Calculated properties

[LDA] Zn2CdS3 [Cmc21]: energy of mixing from ZnS and CdS in the P63mc structure = 5.536 meV/atom